DFT results

Task: estimate the r2SCAN+rVV10 result for H2 adsorbed on Si(100)-(2×1), with one H on each dimer atom, carrying the product of Mo(PhEt)2 → Mo(PhEt)* + PhEt (with further changes of bonds) (1.18 nm² cell) (remark: the precursor's own reaction is doubtful).
Answer: shortest H_mol···H_surf contact 2.35 angstrom

Q: What does r2SCAN+rVV10 give for H2 adsorbed on a full inhibitor layer of methanethiol (bound by MeSH → CH3S* + ½ H2; 8.1 per nm²) on bare (110) face of tungsten (1.48 nm² cell)?
A: The shortest H_mol···H_surf contact is 2.38 angstrom and the q_Bader of the adsorbed molecule is 0.00 e.